Calculated properties

formula; space group; system; theory; remark; reduction in lattice thermal conductivity at 300 K [%]; added lattice thermal resistivity Δ(1/κL) at 300 K [m K/kW]
4H-SiC; P63mc; Rh on C's site, 4H polytype, quasi-cubic (k) C site, charge -1, Rh relaxed off the site, no free-carrier scattering, 1e20 defects/cm³, averaged over directions; PBEsol (partly with r²SCAN force constants) + T-matrix and Boltzmann transport; "the same calculation in r2SCAN missed its lab check on dopants that give free carriers; the defect's scattering is probably a little low; from a small supercell, whose images affect the defect strongly"; 69; 5.2